Simulation summary

Crystal & Space group & System & Method & Remark & Result \\
\hline
Ta5CrC3Si3 & Cm & - & GGA-PBE & - & DOS within ~0.4 eV of E_F 0.426 states/eV per atom \\
B6N5Sb & Cm & - & AM05 & - & DOS within ~0.4 eV of E_F 0.151 states/eV per atom \\
LiAuSb & P4/nmm & - & r²SCAN & - & DOS within ~0.4 eV of E_F 0.455 states/eV per atom; relative energy E_rel (reference: F-43m ordering) 121.4 meV/atom \\
InBiGaAlSb4 & Ama2 & - & r²SCAN+rVV10 & - & DOS within ~0.4 eV of E_F 0.200 states/eV per atom \\
LaYRu6Sn4 & P6/mmm & - & LDA & - & DOS within ~0.4 eV of E_F 1.144 states/eV per atom; maximum local spin moment 0.000 μ_B \\
Sc2Pt3Si2 & Pbam & - & PW91 & - & DOS within ~0.4 eV of E_F 0.237 states/eV per atom \\
Ti2IrNiSi2 & P2_1/m & +0.75% axial strain in the [001] direction & GGA-PBE & doubtful: the average over energy may be far from the value at the Fermi level itself, and can even change the other way & DOS within ~0.4 eV of E_F 0.673 states/eV per atom \\
CuCdO2 & P4/nmm & - & GGA-PBEsol & - & DOS within ~0.4 eV of E_F 0.422 states/eV per atom \\